Computed values

DFT (r2SCAN) gives Sr2MgAu4Si3 [P-4m2] a shear modulus of 36.4 GPa, a Young's modulus of 95.9 GPa, a Poisson ratio of 0.32, a density of 8.66 g/cm³, a hydrostatic bulk modulus of 86.5 GPa and a universal anisotropy index of 0.28.
DFT (r2SCAN) gives Ga$_3$Ni$_2$Ca [Cmcm, no. 63] a shear modulus of 45.6 GPa, a Young's modulus of 118 GPa, a Poisson ratio of 0.30, a density of 6.28 g/cm³, a hydrostatic bulk modulus of 93.0 GPa and a universal anisotropy index of 0.58.
DFT (r2SCAN) gives Cu$_3$Pd$_2$Ti$_2$ [C2/m, no. 12] a shear modulus of 52.0 GPa, a Young's modulus of 141 GPa, a Poisson ratio of 0.36, a density of 8.60 g/cm³, a hydrostatic bulk modulus of 166 GPa and a universal anisotropy index of 3.6.
r2SCAN+rVV10 gives SnSiO$_3$ [R$\bar{3}$, no. 148] a shear modulus of 45.4 GPa, a Young's modulus of 106 GPa, a Poisson ratio of 0.17, a density of 4.86 g/cm³, a hydrostatic bulk modulus of 24.7 GPa and a universal anisotropy index of 7.4.
r2SCAN+rVV10 gives C$_{24}$H$_{16}$Cl$_4$Cu$_2$FeN$_8$ [P$\bar{1}$, no. 2] a shear modulus of 7.3 GPa, a Young's modulus of 19.4 GPa, a Poisson ratio of 0.33, a density of 1.98 g/cm³, a hydrostatic bulk modulus of 16.9 GPa and a universal anisotropy index of 2.8.
DFT (r2SCAN) gives Ca$_7$Sr$_2$ [P$\bar{3}$1m, no. 162] a shear modulus of 7.9 GPa, a Young's modulus of 20.4 GPa, a Poisson ratio of 0.29, a density of 1.83 g/cm³, a hydrostatic bulk modulus of 16.1 GPa and a universal anisotropy index of 3.1.
r2SCAN+rVV10 predicts that BaSeF [C2/m] has a shear modulus of 23.3 GPa, a Young's modulus of 60.1 GPa, a Poisson ratio of 0.29, a density of 5.40 g/cm³, a hydrostatic bulk modulus of 46.3 GPa and a universal anisotropy index of 0.66.
DFT (r2SCAN) gives InNi$_4$Se$_8$ [F$\bar{4}$3m, no. 216] a shear modulus of 23.8 GPa, a Young's modulus of 63.0 GPa, a Poisson ratio of 0.33, a density of 5.88 g/cm³, a hydrostatic bulk modulus of 60.5 GPa and a universal anisotropy index of 0.97.